{"formula": "Ti₄N₄SO", "sg": "Cm", "xc": "r2SCAN+D3(BJ)", "reciprocal of the direction-averaged inverse hole effective mass [m_0]": 3.250}
{"formula": "Al₂GaIn₃As₂P₄", "sg": "Cm", "xc": "r2SCAN", "reciprocal of the direction-averaged inverse hole effective mass [m_0]": 0.227, "excess enthalpy over a mechanical mixture of Cm In₃GaAl₂As₆ and Cm In₃GaAl₂P₆ [meV/atom]": 0.200}
{"formula": "BaHSeI", "sg": "Cmc2₁", "xc": "PBEsol+D3(BJ)", "reciprocal of the direction-averaged inverse hole effective mass [m_0]": 1.817}
{"formula": "Mo₂W₃S₆Se₄", "sg": "Cm", "xc": "r2SCAN+D3(BJ)", "reciprocal of the direction-averaged inverse hole effective mass [m_0]": 0.764}
{"formula": "Al₅InSbAs₅", "sg": "Pm", "xc": "PBEsol", "reciprocal of the direction-averaged inverse hole effective mass [m_0]": 0.205, "excess enthalpy over a mechanical mixture of Pm InAl₅Sb₆ and Pm InAl₅As₆ [meV/atom]": 19.90}
{"formula": "Mg2GeSiO6", "sg": "P21/c", "xc": "LDA", "reciprocal of the direction-averaged inverse hole effective mass [m_0]": 1.512}
{"formula": "AuBaSbTe₃", "sg": "P2₁/m", "xc": "r2SCAN", "reciprocal of the direction-averaged inverse hole effective mass [m_0]": 0.855}
{"formula": "SiSe₂", "sg": "P4̄m2", "case": "two-dimensional structure, 3 monolayers", "xc": "SCAN+rVV10", "reciprocal of the direction-averaged inverse hole effective mass [m_0]": 0.523}
{"formula": "La2OSe2", "sg": "Cmc21", "xc": "PBEsol", "remark": "doubtful", "reciprocal of the direction-averaged inverse hole effective mass [m_0]": 0.883}
{"formula": "MoYN₃", "sg": "P2₁/m", "xc": "PBEsol", "remark": "doubtful", "reciprocal of the direction-averaged inverse hole effective mass [m_0]": 0.720}
{"formula": "Sr₂GeS₄", "sg": "Fddd", "xc": "LMBJ", "reciprocal of the direction-averaged inverse hole effective mass [m_0]": 1.152}
{"formula": "Pb₄CaS₅", "sg": "Immm", "xc": "LAK", "reciprocal of the direction-averaged inverse hole effective mass [m_0]": 0.256}
{"formula": "Bi₆SeS₅Te₃", "sg": "Cm", "xc": "GAM", "remark": "doubtful", "reciprocal of the direction-averaged inverse hole effective mass [m_0]": 1.393}
{"formula": "NbTa₂Se₁₂I", "sg": "P4̄2₁c", "xc": "PBEsol", "reciprocal of the direction-averaged inverse hole effective mass [m_0]": 1.095, "arithmetic mean of the Voigt and Reuss shear moduli [GPa]": 8.02, "Young's modulus E in the Hill approximation [GPa]": 21.55, "frequency of the highest optical mode at Γ in the computed cell [cm^-1]": 307.7, "VRH Poisson's ratio": 0.343}
{"formula": "NbCa₂N₃", "sg": "C2/c", "xc": "r2SCAN", "reciprocal of the direction-averaged inverse hole effective mass [m_0]": 0.587}
{"formula": "In₂CuAgTe₄", "sg": "I4̄2m", "xc": "HSE06", "reciprocal of the direction-averaged inverse hole effective mass [m_0]": 0.185}